First-principles data

| Compound | Symmetry | Case | Method | Remark | Result |
|---|---|---|---|---|---|
| CuBaSb | P6$_3$/mmc, no. 194 | r2SCAN structure | LAK | without dispersion, so weakly bound layers or chains may lie too far apart; its Fermi surface is small, so slight doping could change this greatly; it has a gap, or nearly one, in some functional, so may be no metal | ballistic conductance per area (across the (0001) plane) 0.0106 ×10¹⁵ S/m²; ballistic conductance per area (across the (10-10) plane) 0.0177 ×10¹⁵ S/m²; ballistic conductance per area (across the (11-20) plane) 0.0177 ×10¹⁵ S/m²; ballistic conductance per area (across the (10-11) plane) 0.0170 ×10¹⁵ S/m² |
| Cu$_2$LiP$_2$ | I4/mmm, no. 139 | r2SCAN structure | HSE06 | - | ballistic conductance per area (across the (001) plane) 0.425 ×10¹⁵ S/m²; ballistic conductance per area (across the (100) plane) 0.410 ×10¹⁵ S/m²; ballistic conductance per area (across the (110) plane) 0.451 ×10¹⁵ S/m²; ballistic conductance per area (across the (101) plane) 0.428 ×10¹⁵ S/m²; ballistic conductance per area (across the (111) plane) 0.444 ×10¹⁵ S/m² |
| InPtCa | Pnma, no. 62 | r2SCAN structure, axes b < a < c | LAK | - | ballistic conductance per area (across the (001) plane) 0.349 ×10¹⁵ S/m²; ballistic conductance per area (across the (100) plane) 0.383 ×10¹⁵ S/m²; ballistic conductance per area (across the (010) plane) 0.544 ×10¹⁵ S/m²; ballistic conductance per area (across the (110) plane) 0.530 ×10¹⁵ S/m²; ballistic conductance per area (across the (101) plane) 0.376 ×10¹⁵ S/m²; ballistic conductance per area (across the (011) plane) 0.515 ×10¹⁵ S/m² |
| CoYC$_2$ | Amm2, no. 38 | r2SCAN structure, axes a < b < c | r2SCAN | - | ballistic conductance per area (across the (001) plane) 0.221 ×10¹⁵ S/m²; ballistic conductance per area (across the (100) plane) 0.317 ×10¹⁵ S/m²; ballistic conductance per area (across the (010) plane) 0.229 ×10¹⁵ S/m²; ballistic conductance per area (across the (110) plane) 0.290 ×10¹⁵ S/m²; ballistic conductance per area (across the (101) plane) 0.300 ×10¹⁵ S/m²; ballistic conductance per area (across the (011) plane) 0.254 ×10¹⁵ S/m² |
| SrPdIn2 | Cmcm | r2SCAN structure, axes a < c < b | LAK | - | ballistic conductance per area (across the (111) plane) 0.399 ×10¹⁵ S/m² |
| Ta3B4 | Immm | r2SCAN structure, axes a < b < c | HSE06 | - | ballistic conductance per area (across the (001) plane) 0.603 ×10¹⁵ S/m²; ballistic conductance per area (across the (100) plane) 0.794 ×10¹⁵ S/m²; ballistic conductance per area (across the (010) plane) 0.699 ×10¹⁵ S/m²; ballistic conductance per area (across the (110) plane) 0.713 ×10¹⁵ S/m²; ballistic conductance per area (across the (101) plane) 0.787 ×10¹⁵ S/m²; ballistic conductance per area (across the (011) plane) 0.693 ×10¹⁵ S/m² |
| Sn$_2$NiLa | Cmcm, no. 63 | r2SCAN structure, axes a < c < b | r²SCAN + spin-orbit coupling | - | ballistic conductance per area (across the (001) plane) 0.452 ×10¹⁵ S/m²; ballistic conductance per area (across the (100) plane) 0.429 ×10¹⁵ S/m²; ballistic conductance per area (across the (010) plane) 0.331 ×10¹⁵ S/m²; ballistic conductance per area (across the (110) plane) 0.427 ×10¹⁵ S/m²; ballistic conductance per area (across the (101) plane) 0.435 ×10¹⁵ S/m²; ballistic conductance per area (across the (011) plane) 0.450 ×10¹⁵ S/m² |
| Sn$_2$La | Cmmm, no. 65 | r2SCAN structure, axes a < c < b | r2SCAN | - | ballistic conductance per area (across the (111) plane) 0.410 ×10¹⁵ S/m² |
| CaLiSi$_2$ | Pnma, no. 62 | r2SCAN structure, axes b < a < c | PBEsol | - | ballistic conductance per area (across the (001) plane) 0.205 ×10¹⁵ S/m²; ballistic conductance per area (across the (100) plane) 0.229 ×10¹⁵ S/m²; ballistic conductance per area (across the (010) plane) 0.366 ×10¹⁵ S/m²; ballistic conductance per area (across the (110) plane) 0.360 ×10¹⁵ S/m²; ballistic conductance per area (across the (101) plane) 0.220 ×10¹⁵ S/m²; ballistic conductance per area (across the (011) plane) 0.355 ×10¹⁵ S/m² |
| InPtLu | P$\bar{6}$2m, no. 189 | r2SCAN structure | r2SCAN | - | ballistic conductance per area (across the (0001) plane) 0.634 ×10¹⁵ S/m²; ballistic conductance per area (across the (10-10) plane) 0.368 ×10¹⁵ S/m²; ballistic conductance per area (across the (11-20) plane) 0.376 ×10¹⁵ S/m²; ballistic conductance per area (across the (10-11) plane) 0.622 ×10¹⁵ S/m² |
| CuLi$_2$P | P6$_3$/mmc, no. 194 | r2SCAN structure | LAK | - | ballistic conductance per area (across the (0001) plane) 0.0638 ×10¹⁵ S/m²; ballistic conductance per area (across the (10-10) plane) 0.159 ×10¹⁵ S/m²; ballistic conductance per area (across the (11-20) plane) 0.159 ×10¹⁵ S/m²; ballistic conductance per area (across the (10-11) plane) 0.149 ×10¹⁵ S/m² |
| Al$_3$Ga$_2$Ba$_3$ | P6$_3$/mmc, no. 194 | r2SCAN structure | HSE06 | - | ballistic conductance per area (across the (0001) plane) 0.237 ×10¹⁵ S/m²; ballistic conductance per area (across the (10-10) plane) 0.229 ×10¹⁵ S/m²; ballistic conductance per area (across the (11-20) plane) 0.231 ×10¹⁵ S/m²; ballistic conductance per area (across the (10-11) plane) 0.240 ×10¹⁵ S/m² |
| Ni$_4$Y$_3$B$_4$C$_3$ | I4/mmm, no. 139 | r2SCAN structure | LAK | - | ballistic conductance per area (across the (001) plane) 0.276 ×10¹⁵ S/m²; ballistic conductance per area (across the (100) plane) 0.362 ×10¹⁵ S/m²; ballistic conductance per area (across the (110) plane) 0.394 ×10¹⁵ S/m²; ballistic conductance per area (across the (101) plane) 0.361 ×10¹⁵ S/m²; ballistic conductance per area (across the (111) plane) 0.393 ×10¹⁵ S/m² |
| Pd$_6$Ca$_5$Ge$_6$ | Im$\bar{3}$m, no. 229 | r2SCAN structure | r²SCAN + spin-orbit coupling | - | ballistic conductance per area (across the (001) plane) 0.345 ×10¹⁵ S/m²; ballistic conductance per area (across the (110) plane) 0.353 ×10¹⁵ S/m²; ballistic conductance per area (across the (111) plane) 0.323 ×10¹⁵ S/m² |
| B2 CdAu | Pm$\bar{3}$m, no. 221 | r2SCAN structure | r2SCAN | the lattice has imaginary phonons at 295 K in one or more functionals | ballistic conductance per area (across the (001) plane) 0.814 ×10¹⁵ S/m²; ballistic conductance per area (across the (110) plane) 0.795 ×10¹⁵ S/m²; ballistic conductance per area (across the (111) plane) 0.827 ×10¹⁵ S/m² |
| SnPt$_2$Y | P6$_3$/mmc, no. 194 | r2SCAN structure | r2SCAN | - | ballistic conductance per area (across the (0001) plane) 0.348 ×10¹⁵ S/m²; ballistic conductance per area (across the (10-10) plane) 0.581 ×10¹⁵ S/m²; ballistic conductance per area (across the (11-20) plane) 0.563 ×10¹⁵ S/m²; ballistic conductance per area (across the (10-11) plane) 0.553 ×10¹⁵ S/m² |
| Ca$_2$LiGe$_3$ | Pnnm, no. 58 | r2SCAN structure, axes c < a < b | r2SCAN | - | ballistic conductance per area (across the (001) plane) 0.303 ×10¹⁵ S/m²; ballistic conductance per area (across the (100) plane) 0.121 ×10¹⁵ S/m²; ballistic conductance per area (across the (010) plane) 0.0406 ×10¹⁵ S/m²; ballistic conductance per area (across the (110) plane) 0.0919 ×10¹⁵ S/m²; ballistic conductance per area (across the (101) plane) 0.284 ×10¹⁵ S/m²; ballistic conductance per area (across the (011) plane) 0.283 ×10¹⁵ S/m² |
| NbPbS$_2$ | P6$_3$/mmc, no. 194 | r2SCAN structure | r2SCAN | - | ballistic conductance per area (across the (0001) plane) 0.134 ×10¹⁵ S/m²; ballistic conductance per area (across the (10-10) plane) 0.362 ×10¹⁵ S/m²; ballistic conductance per area (across the (11-20) plane) 0.344 ×10¹⁵ S/m²; ballistic conductance per area (across the (10-11) plane) 0.365 ×10¹⁵ S/m² |
| AuMg$_3$ | P6$_3$cm, no. 185 | r2SCAN structure | LAK | - | ballistic conductance per area (across the (0001) plane) 0.409 ×10¹⁵ S/m²; ballistic conductance per area (across the (10-10) plane) 0.467 ×10¹⁵ S/m²; ballistic conductance per area (across the (11-20) plane) 0.479 ×10¹⁵ S/m²; ballistic conductance per area (across the (10-11) plane) 0.460 ×10¹⁵ S/m² |
| InMgLi$_2$ | Fm$\bar{3}$m, no. 225 | - | r²SCAN + spin-orbit coupling | not checked against measurements | ballistic conductance per area (across the (001) plane) 0.613 ×10¹⁵ S/m²; ballistic conductance per area (across the (110) plane) 0.635 ×10¹⁵ S/m²; ballistic conductance per area (across the (111) plane) 0.657 ×10¹⁵ S/m²; ballistic conductance per area (mean over all planes) 0.637 ×10¹⁵ S/m² |
| LiCu2Sn | P63/mmc | r2SCAN structure | r2SCAN | - | ballistic conductance per area (across the (0001) plane) 0.597 ×10¹⁵ S/m²; ballistic conductance per area (across the (10-10) plane) 0.538 ×10¹⁵ S/m²; ballistic conductance per area (across the (11-20) plane) 0.538 ×10¹⁵ S/m²; ballistic conductance per area (across the (10-11) plane) 0.557 ×10¹⁵ S/m² |
| HfBi2 | Pnnm | r2SCAN structure, axes c < a < b | r2SCAN | without dispersion, so weakly bound layers or chains may lie too far apart | ballistic conductance per area (across the (001) plane) 0.112 ×10¹⁵ S/m²; ballistic conductance per area (across the (100) plane) 0.0730 ×10¹⁵ S/m²; ballistic conductance per area (across the (010) plane) 0.119 ×10¹⁵ S/m²; ballistic conductance per area (across the (110) plane) 0.0879 ×10¹⁵ S/m²; ballistic conductance per area (across the (101) plane) 0.108 ×10¹⁵ S/m²; ballistic conductance per area (across the (011) plane) 0.113 ×10¹⁵ S/m² |
| Ga$_2$PdLu | Cmcm, no. 63 | r2SCAN structure, axes a < c < b | PBEsol | - | ballistic conductance per area (across the (111) plane) 0.514 ×10¹⁵ S/m² |
| L21 AlTaNi$_2$ | - | - | r²SCAN + spin-orbit coupling | not checked against measurements; the lattice has imaginary phonons at 295 K in one or more functionals | ballistic conductance per area (across the (001) plane) 0.587 ×10¹⁵ S/m²; ballistic conductance per area (across the (110) plane) 0.622 ×10¹⁵ S/m²; ballistic conductance per area (across the (111) plane) 0.654 ×10¹⁵ S/m²; ballistic conductance per area (mean over all planes) 0.626 ×10¹⁵ S/m² |